formula, system, theory, remark, result
"gaseous 1,3,5-C6H3F3", "name: 1,3,5-trifluorobenzene", G0W0@ωB97X-D3(BJ)//ωB97X-D3(BJ), not checked against measurements, "ionisation energy of occupied level 12, counted from the highest, degenerate levels grouped 21.4 eV; ionisation energy of occupied level 13, counted from the highest, degenerate levels grouped 24.7 eV; ionisation energy of occupied level 14, counted from the highest, degenerate levels grouped 27.7 eV; ionisation energy of occupied level 15, counted from the highest, degenerate levels grouped 38.5 eV"
gaseous NMe2Pr, "name: N,N-dimethylpropylamine", G0W0@ωB97X-D3(BJ)//ωB97X-D3(BJ), not checked against measurements, "ionisation energy of occupied level 12, counted from the highest, degenerate levels grouped 20.5 eV; ionisation energy of occupied level 13, counted from the highest, degenerate levels grouped 22.4 eV; ionisation energy of occupied level 14, counted from the highest, degenerate levels grouped 22.9 eV; ionisation energy of occupied level 15, counted from the highest, degenerate levels grouped 24.7 eV; ionisation energy of occupied level 16, counted from the highest, degenerate levels grouped 28.5 eV"